Simulation summary

When the (111) surface plane of Nb (8.6 Å film) is calculated with LDA (remark: doubtful: it includes the strain energy of another functional's geometry), the surface energy is 2.7 J/m2. As measured, Nb (Im-3m) has a mean surface energy of 2.21 J/m² (at melting point, in vacuum, zero creep). We ran PBEsol on the (001) surface plane of Ni2Pt [Immm] (7.7 Å film) and found that its density of states within about 0.2 eV of the Fermi level is 1.713 states/eV per atom, its spin polarisation near the Fermi level is -67.10 % and its largest spin moment on one atom is 0.826 μB. When the (001) surface plane of SnHfSe4 [I41/a] (6.9 Å film) is calculated with PBEsol (remark: doubtful), the density of states within about 0.2 eV of the Fermi level is 0.291 states/eV per atom. We ran PBEsol on Zn2K2O3 [P21/c] and found that its density is 4.120 g/cm³, its mean distance to the nearest neighbour is 2.135 Å, its lattice constant a is 5.855 Å, its lattice constant b is 6.153 Å, its lattice constant c is 6.333 Å and its β of the conventional cell is 114.8 °. When a neutral zirconium antisite on the phosphorus site (Zr_P) (6-fold site) in ZrP2 [Pnma] (24-atom cell, P-rich) is calculated with MACE-MPA-0 (machine-learned potential), the defect formation energy is 4.2 eV. When WTaS3Se [C2/m] is calculated with PBE+D3(BJ), the mean spacing of the layers is 6.101 Å. When chalcopyrite CuBS2 is calculated with PBE, the volume is 14 Å³/atom. We ran PBE0@PBE on LiBC [P63/mmc] and found that its theoretical smallest direct gap is 2.509 eV. We ran PBE on Na7LiB4O10 [P1] and found that its mean electron mass is 0.54 m_e. When a neutral aluminum interstitial (Al_i) in Al4GaAs3Sb2 [Cm] (30-atom cell, from the pure elements) is calculated with SevenNet-l3i5+D3(BJ) (machine-learned potential), the defect formation energy is 1.8 eV. When an atomically thin sheet of BiSbS3 [Cm] (2 layers) is calculated with MACE-MPA-0+D3(BJ) (machine-learned potential), the cleavage energy is 0.3 J/m2. We ran PBE on the (100) surface plane of Si5C2Ge3 [I-4m2] (5.4 Å film) and found that its theoretical band gap is 0.0 eV.